Calculated properties

Within r²SCAN+U, CoGaAlO4 (P41) is found to have a Co phonon band center of 235 cm⁻¹, a Ga phonon band center of 250 cm⁻¹, an Al phonon band center of 418 cm⁻¹ and an O phonon band center of 496 cm⁻¹. Within r²SCAN+rVV10, MgGeO3 (No. 11) (for T = 600 K) is found to have a lattice thermal conductivity along the a axis within a single 100 nm grain of 5.7 W/m·K, a grain-interior phonon thermal conductivity parallel to b at 100 nm grain size of 14 W/m·K and an intragrain lattice thermal conductivity along c for a grain size of 100 nm of 2.4 W/m·K. Within DFT-r2SCAN, SrCuScSe2S (No. 63) (for T = 600 K) is found to have a v_median of heat carriers along the axis of smallest κ of 1.9 km/s and a median heat-carrier lifetime in the least thermally conductive direction of 6.6 ps. Electrons in zinc-blende CdS (No. 216) was studied in PBEsol on HSE06 bands, where its multivalley density of states effective mass (300 K) equals 0.17 m_e, its band-edge effective density of states at T = 300 K equals 0.18 ×10¹⁹ per cm³, its modelled thermopower at 300 K for a carrier density of 1 × 10¹⁸ cm⁻³ equals -230 uV/K, its modeled maximum power factor at 300 K equals 4.0 μW/(cm K²), its ε∞ equals 5.30 and its static dielectric constant equals 9.2.